Simulation summary

HgPtW (P4/nmm) was studied in WC, where its near-Fermi-level density of states (DOS, window half-width ≈ 0.2 eV) equals 0.470 states/eV per atom. Within GGA-PBEsol, ordered Ta1.5Nb0.5Mo (P4/mmm) is found to have a near-Fermi-level density of states (DOS, window half-width ≈ 0.2 eV) of 0.931 states/eV per atom, an isotropic shear modulus μ (Hill approximation) of 64.82 GPa, a Young's modulus (Voigt–Reuss–Hill average) of 177.4 GPa, an elastic constant C11 of 347.9 GPa, an elastic constant C12 of 163.7 GPa and an elastic constant C13 of 167.0 GPa. Within GGA-PBEsol, RuYSi (P4/nmm) (cell parameters taken from YNiSi) is found to have a near-Fermi-level density of states (DOS, window half-width ≈ 0.2 eV) of 0.741 states/eV per atom, an unscreened plasma energy averaged over polarisation directions of 3.846 eV, a Drude plasma frequency for light polarized in the basal plane of 3.877 eV, an intraband plasma frequency ωp (E ∥ c) of 3.782 eV, a direction-averaged resistivity scaling figure of merit (ρ0λ) of 13.00 10⁻¹⁶ Ω m² and a product of resistivity and electron mean free path in the ab plane of 12.35 10⁻¹⁶ Ω m². PtNi5Sn2 (I4/mmm) was studied in GGA-PBEsol (remark: doubtful: the average over energy may be far from the value at the Fermi level itself, and can even change the other way), where its near-Fermi-level density of states (DOS, window half-width ≈ 0.2 eV) equals 0.558 states/eV per atom. InSr3O (Pm-3m) was studied in r²SCAN, where its near-Fermi-level density of states (DOS, window half-width ≈ 0.2 eV) equals 0.830 states/eV per atom. VHf3C4 (Pmmm) (cell parameters taken from Hf3TaC4) was studied in HSE, where its near-Fermi-level density of states (DOS, window half-width ≈ 0.2 eV) equals 0.234 states/eV per atom. Ga2PdPtTi2 (P-6m2) (under an applied pressure of 12 GPa) was studied in LDA, where its near-Fermi-level density of states (DOS, window half-width ≈ 0.2 eV) equals 0.567 states/eV per atom. Within GGA-PBEsol, MoW2Ta2 (I4mm) is found to have a near-Fermi-level density of states (DOS, window half-width ≈ 0.2 eV) of 0.498 states/eV per atom, an isotropic shear modulus μ (Hill approximation) of 110.4 GPa, a Young's modulus (Voigt–Reuss–Hill average) of 291.3 GPa, an elastic constant C11 of 450.9 GPa, an elastic constant C12 of 174.2 GPa and an elastic constant C13 of 182.7 GPa. Within r²SCAN, IrRh3 (Pm-3m) (+3% uniaxial deformation along [001], cell otherwise fixed) is found to have a near-Fermi-level density of states (DOS, window half-width ≈ 0.2 eV) of 1.291 states/eV per atom, an average vF of 5.036 10⁵ m/s, an E_strain of 18.02 meV per atom and a σ (uniaxial, tension positive) of 13.41 GPa. Pt3RhMo4 (Amm2) was studied in OFR2, where its near-Fermi-level density of states (DOS, window half-width ≈ 0.2 eV) equals 0.596 states/eV per atom. Within HSE, GaCu2AgS4 (I-42m) is found to have a near-Fermi-level density of states (DOS, window half-width ≈ 0.2 eV) of 0.573 states/eV per atom. La3C2 (P-3m1) was studied in r²SCAN, where its near-Fermi-level density of states (DOS, window half-width ≈ 0.2 eV) equals 0.383 states/eV per atom, its unscreened plasma energy averaged over polarisation directions equals 2.347 eV, its Drude plasma frequency for light polarized in the basal plane equals 2.688 eV, its intraband plasma frequency ωp (E ∥ c) equals 1.439 eV, its direction-averaged resistivity scaling figure of merit (ρ0λ) equals 33.77 10⁻¹⁶ Ω m² and its product of resistivity and electron mean free path in the ab plane equals 26.05 10⁻¹⁶ Ω m².